Calculated properties

1. Cd2S3Te3Zn4 (space group No. 8): PBE volume 26.5 Å³ per atom